Calculated properties

crystal	symmetry	system	theory	mean tensile surface stress (τ_11 + τ_22)/2 [N/m]
GeAsTe₃(100) surface	P2₁/m, monoclinic	terminated by Te over As	r²SCAN+rVV10	0.2
Ca13Rh2	P-1	(10-3) surface, ending in Ca (out of Ca13Rh2) over Ca12Rh2 (out of Ca13Rh2) and Ca13Rh2	r2SCAN	0.3